Simulation summary

## hexagonal SiC (P6₃mc), As substituting for Si at an a-type threading edge dislocation (TED), 4H crystal, dislocation running along [0001], b = 1/3⟨11-20⟩, plane of glide (1-100), energetically preferred core of those found, line coverage of one defect per 10.1 Å
HSE06 on r2SCAN geometries results
remark: the same calculation in r2SCAN missed its lab check in Si; may not be converged with the cell's size; a better reconstructed core would probably bind less
segregation energy from the bulk (charge state +1) to the dislocation core (charge state 0), Fermi level at mid-gap, sign chosen so that positive means attraction: 1.46 eV
Eb to the dislocation (q = +1, Eb > 0 attractive): 1.06 eV

## cubic Si (Fd-3m), interstitial Cu at the Frank partial of vacancy type, Burgers vector 1/3⟨111⟩, line along ⟨110⟩, fault plane (111), core structure: 5/7 ring, with every atom fourfold, one defect per 15.4 Å of line
HSE06 on r2SCAN geometries results
remark: the same calculation in r2SCAN missed its lab check
Eb to the dislocation (q = +1, Eb > 0 attractive): 0.41 eV
Eb to the dislocation (q = 0, Eb > 0 attractive): 0.81 eV
Eb to the dislocation (q = -1, Eb > 0 attractive): 1.18 eV